{"formula": "free-standing (101) slab of tetragonal (P42/nmc) Hf0.5Zr0.5O2 with 5 cation layers", "case": "(hkl) in the 3.6 × 3.6 × 5.2 Å cell setting, Hf/Zr ordered in alternate planes, in-plane εxx = εyy = -1.5%, no adsorbates", "xc": "r2SCAN+rVV10", "remark": "not checked against measurements", "d_1,2 (cation layers numbered from the P+ surface) [angstrom]": 2.934, "d_2,3 (cation layers numbered from the P+ surface) [angstrom]": 2.990, "d_3,4 (cation layers numbered from the P+ surface) [angstrom]": 2.989, "d_4,5 (cation layers numbered from the P+ surface) [angstrom]": 2.939}
{"formula": "m-HfO2 (-101) slab in vacuum (P21/c, 8 cation layers)", "case": "3 O replaced by NH on each surface per 35 Å² cell", "xc": "r2SCAN+rVV10", "remark": "not checked against measurements", "cation interlayer distance d_1,2, counted from the surface and averaged over the two sides of the slab [angstrom]": 1.559, "cation interlayer distance d_2,3, counted from the surface and averaged over the two sides of the slab [angstrom]": 2.011, "cation interlayer distance d_3,4, counted from the surface and averaged over the two sides of the slab [angstrom]": 2.002, "cation interlayer distance d_4,5, counted from the surface and averaged over the two sides of the slab [angstrom]": 1.986}
{"formula": "unsupported (001) nanosheet comprising 6 cationic layers of orthorhombic Pca21-ZrO2", "case": "c is the polar axis, positive surface N-doped and negative surface F-doped, each on 1 of its O sites per 27 Å² cell", "xc": "r2SCAN+rVV10", "remark": "not checked against measurements", "d_1,2 (cation layers numbered from the P+ surface) [angstrom]": 2.211, "d_2,3 (cation layers numbered from the P+ surface) [angstrom]": 2.584, "d_3,4 (cation layers numbered from the P+ surface) [angstrom]": 2.522, "d_4,5 (cation layers numbered from the P+ surface) [angstrom]": 2.556, "d_5,6 (cation layers numbered from the P+ surface) [angstrom]": 2.516}
{"formula": "free-standing α-Al2O3(11-20) slab (corundum, R-3c) with 6 cation layers", "case": "4.8 × 4.8 × 13.0 Å cell setting, -2% equibiaxial strain, adsorbate-free", "xc": "r2SCAN+rVV10", "remark": "not checked against measurements", "cation interlayer distance d_1,2, counted from the surface and averaged over the two sides of the slab [angstrom]": 2.558, "cation interlayer distance d_2,3, counted from the surface and averaged over the two sides of the slab [angstrom]": 2.417, "cation interlayer distance d_3,4, counted from the surface and averaged over the two sides of the slab [angstrom]": 2.400}
{"formula": "free-standing rutile (P42/mnm) SnO2(101) slab with 6 cation layers", "case": "double-sided HF adsorption, 1 per side per 27 Å² cell", "xc": "r2SCAN+rVV10", "remark": "not checked against measurements", "cation interlayer distance d_1,2, counted from the surface and averaged over the two sides of the slab [angstrom]": 2.631, "cation interlayer distance d_2,3, counted from the surface and averaged over the two sides of the slab [angstrom]": 2.660, "cation interlayer distance d_3,4, counted from the surface and averaged over the two sides of the slab [angstrom]": 2.649}
{"formula": "a free-standing (010) film of 8 cation layers cut from brookite (Pbca) TiO2", "case": "indexed on a 9.2 × 5.4 × 5.1 Å cell, bare", "xc": "r2SCAN+rVV10", "remark": "not checked against measurements", "cation interlayer distance d_1,2, counted from the surface and averaged over the two sides of the slab [angstrom]": 2.695, "cation interlayer distance d_2,3, counted from the surface and averaged over the two sides of the slab [angstrom]": 2.723, "cation interlayer distance d_3,4, counted from the surface and averaged over the two sides of the slab [angstrom]": 2.722, "cation interlayer distance d_4,5, counted from the surface and averaged over the two sides of the slab [angstrom]": 2.721}
{"formula": "a free-standing (110) film of 3 cation layers cut from cubic (fluorite, Fm-3m) CeO2", "case": "bare", "xc": "r2SCAN+rVV10", "remark": "not checked against measurements", "cation interlayer distance d_1,2, counted from the surface and averaged over the two sides of the slab [angstrom]": 1.796}